At the r2SCAN+rVV10 level, the Mo_4 cluster on a 1T-PtSe2 monolayer (lowest-energy 3D or upright configuration) (remark: the heaped form may be barely stable, or a saddle) shows a min. d(Mo–Mo), intracluster of 2.38 Å, a min. distance to a surface selenium atom of 2.44 Å, a cluster charge by Bader (QTAIM) partitioning of 1.67 e, a Hirshfeld net spin population N↑ − N↓ of the cluster of 3.9 Bohr magnetons and an adhesion energy from a single-point free-cluster reference at the supported geometry (positive if bound) of 6.77 eV.
According to r2SCAN+rVV10//rev-vdW-DF2, loss of one H atom from adsorbed SiH2I to the surface, forming SiHI* and H*, on Si-terminated TaSi2(10-12) (remark: the same calculation in rev-vdW-DF2 missed its lab check) has a forward activation barrier from the adsorbed reactant of 0.27 eV.
According to CCSD(T)//ωB97X-D3(BJ), the gas-phase dissociative electron attachment e⁻ + HfHF3 → HfHF2⁻ + F (remark: not checked against measurements) has a reaction threshold energy from thermochemistry at 0 K of 6.15 eV.
According to rev-vdW-DF2, Ir(acac)3 adsorbed on Ir(111) precovered with 11.2 Al per nm² (1.61 nm² cell, acac: acetylacetonate) (remark: the search may have missed a lower arrangement of the layer) has a length of the longest C-C bond within the adsorbed species of 1.51 Å, a longest Ir-O bond length in the adsorbate of 2.02 Å and a longest C-O bond length in the adsorbate of 1.29 Å.